DFT results

crystal & case & theory & remark & result \\
\hline
isolated neutral Se–Cs atom pair & lowest electronic state found, the interaction energy over the bare nuclei's repulsion & scalar-relativistic r2SCAN & not checked against measurements & screening function χ at an internuclear separation of 0.7 Å 0.0239; screening function χ at an internuclear separation of 0.8 Å 0.0166; screening function χ at an internuclear separation of 0.9 Å 0.0117; screening function χ at an internuclear separation of 1 Å 0.00856; screening function χ at an internuclear separation of 1.1 Å 0.00637; screening function χ at an internuclear separation of 1.2 Å 0.00478 \\
intermediate in the aqueous cleavage of the Nb-N bond of NbO(OH)2-NHNbO(OH)2 (a cluster model of the oxidised surface of a nitride of Nb) by F⁻ & 3 further explicit waters, etchant at 1 mol/L, a path on which the metal first binds the new group; at this point: with the bond whole and a new group other than water on the metal & B3LYP-D4/C-PCM & - & Nb–N(leaving group) distance 2.283 Å; interatomic distance between Nb and F in the new bond 2.000 Å; angle between the newly formed bond and the leaving-group bond 79 degrees \\
AlEt3 adsorbed on amorphous Al2O3 with 7.2 OH per nm² & coverage 0.90 per nm², intact & rev-vdW-DF2//r2SCAN+rVV10 & not checked against measurements; one small patch, and a learned potential made the glass; counts from the monomer, though the vapour can be largely dimers; the surface is metastable, as it has a lower form & E$_{slab}$+ads − E$_{slab}$ − E$_{ads}$,free -1.76 eV \\
gas-phase reaction SiH2Cl2 → SiHCl + HCl & - & PBE0-D3(BJ) & - & imaginary-mode wavenumber at the first-order saddle point, sign dropped 673 1/cm; d(Si–Cl) at the transition state for the bond being cleaved 2.565 Å; d(Si–H) at the transition state for the bond being cleaved 1.716 Å; Cl-H bond length in the transition state (forming bond) 1.491 Å \\